First-principles data

compound, case, functional, remark, smallest-magnitude principal component of the indium-115 hyperfine interaction [MHz], intermediate-magnitude principal value of the ¹¹⁵In hyperfine tensor [MHz], ¹¹⁵In HFC tensor principal value of greatest magnitude [MHz]
bixbyite In2O3, "C-H pair (C(O)–H(i)), charge 0, spin 1/2, about C1 symmetry, nucleus: In with 5 O at 2.14 to 2.26 Å and 1 C at 2.20 Å, 2.2 Å from the atom with the most spin", hybrid DFT (HSE06), this charge is never the stable one; the isotropic part lacks core polarization, -21.4, -62.0, -64.2